Simulation summary

reaction Ru(CH3C(O)CHC(CH2)O)(acac)(CO)2* → Ru(acac)(CO)2* + CH3C(O)CHC(CH2)O* on Ru(0001) precovered with 15.7 Si per nm², 1.59 nm² cell, acac: acetylacetonate
functional: RPBE//rev-vdW-DF2
remark: this method puts whole depositions too far uphill; an adsorbed state may be short-lived; the search may have missed a lower arrangement of the layer
ΔrE for separately adsorbed species: -2.35 eV